Q: What does r2SCAN+U give for K₄CoMo₄O₁₅ (P1̄)?
A: The calculated least direct gap is 3.39 eV.

Task: estimate the r²SCAN result for Hf₃MnFe₈ (R3m).
Answer: elastic constant (C11) 285 GPa, elastic constant (C12) 92.8 GPa, elastic constant (C13) 84.7 GPa, elastic constant (C33) 293 GPa, elastic constant (C44) 87.0 GPa and elastic constant (C14) -12.1 GPa

Task: estimate the r²SCAN result for Fe2Ni7 (P-62m).
Answer: volume 10.9 Å³/atom

Q: What does r²SCAN give for CoPt₆Cu (Fm3̄m)?
A: The site moments (Co) is 2.30 μB, the site moments (Pt) is 0.14 μB and the site moments (Cu) is -0.05 μB.

Q: What does r²SCAN give for Ba₂Au₃Zn (Fmmm)?
A: The interband ε2 (3 eV) is 4.8 and the interband ε2 (5 eV) is 5.5.

Task: estimate the r²SCAN result for SrRh₂B₂ (I4/mmm).
Answer: elastic constant (C11) 267 GPa, elastic constant (C12) 107 GPa, elastic constant (C13) 31.7 GPa, elastic constant (C33) 125 GPa, elastic constant (C44) 35.5 GPa and elastic constant (C66) 143 GPa

Task: estimate the r2SCAN+U result for MgCoCr4O8 (F-43m).
Answer: shear modulus 76.4 GPa, Young's modulus 202 GPa, Poisson ratio 0.32, density 4.79 g/cm³, hydrostatic bulk modulus 192 GPa and universal anisotropy index 0.40

Task: estimate the r2SCAN+U result for MnSnF₆ (Fm3̄m).
Answer: largest spin moment within a sphere 4.27 μB